Calculated properties

crystal	system	theory	remark	result
amorphous Si-doped HfO2 (9 cation % Si)	-	r²SCAN+rVV10	a learned potential made the glass; this method failed its lab check; its conductivities tend to be low	Allen-Feldman thermal conductivity (100 K) 0.392 W/(m K); Allen-Feldman thermal conductivity (150 K) 0.539 W/(m K); Allen-Feldman thermal conductivity (200 K) 0.651 W/(m K); Allen-Feldman thermal conductivity (250 K) 0.734 W/(m K); Allen-Feldman thermal conductivity (400 K) 0.870 W/(m K); Allen-Feldman thermal conductivity (500 K) 0.913 W/(m K)
a-ZrO2	Ti at the Zr position, mean across sites	hybrid DFT (HSE06)	this method missed its lab check; a learned potential made the glass	vertical level above valence band (charge -2 to -1) 3.72 eV; vertical level below conduction band (charge -2 to -1) 1.46 eV
a-GeAs4Te5	-	r²SCAN+rVV10	a learned potential made the glass	electronic dielectric constant 16.4; static dielectric constant 28.2
amorphous titanium niobium hafnium oxide (Ti0.64Nb0.22Hf0.14O2.11)	-	DFT (r2SCAN)	a learned potential made the glass	static dielectric constant 26.397